Calculated properties

| crystal | space group | system | theory | remark | result | experimental value |
|---|---|---|---|---|---|---|
| Cu$_4$P$_4$Sn | P-43m | - | PET-MAD-S 1.6 (machine-learned potential) | - | atomic volume 18.2 A^3/atom | - |
| Ba$_2$O$_6$SnTa | P4/mmm | - | r²SCAN | doubtful: it includes the strain energy of another functional's geometry | formation energy per atom -2.82 eV atom⁻¹ | - |
| HfO$_6$Pb$_2$Ru | C2/m | - | GGA-PBE | - | average distance from the Pb site to its 12 nearest neighbors 2.874 Å | - |
| α-selenium monobromide | - | at 8 gigapascals | LDA | doubtful: the gap is so narrow that the bands may be crossed or inverted | calculated minimum vertical band gap 0.960 eV | - |
| C$_2$FeV$_2$ | Pnnm | - | GGA-PBE | - | lattice parameter a 6.999 Å; unit-cell parameter b 8.674 Å; length of lattice vector c 2.952 Å | - |
| CdZnO2 | P3m1 | +1.5% uniaxial strain along [0001] | PET-OMat-S (machine-learned potential) | - | atomic volume 14.7 A^3/atom | - |
| lanthanum fluoride (LaF$_3$) | Pnma | under uniaxial strain of +1% in the [100] direction, other dimensions fixed | GGA-PBEsol | - | calculated minimum vertical band gap 6.147 eV | unstrained LaF3 (P-3c1): band gap 10.0 eV (approximate) |
| cubic barium stannate | - | - | CHGNet 0.3.0 (machine-learned potential) | without LO-TO splitting | maximum zone-center phonon frequency (no LO-TO splitting) 512 cm⁻¹ | highest zone-centre phonon 723 cm⁻¹ (cubic perovskite, single crystal, LO3 mode, flux-grown, far-IR spectroscopy) |